Calculated properties

compound & symmetry & case & method & result \\
\hline
AlGaScTa(110) & Pmm2, No. 25 & 4.7 Å thin film & DFT-PBEsol & surface energy 1.60 J/m2 \\
ordered Ga$_{0.25}$Al$_{0.75}$As(11-20) & P-3m1, No. 164 & 7.5 Å thin film & DFT-r2SCAN & density of states within about 0.2 eV of the Fermi level 0.290 states/eV per atom \\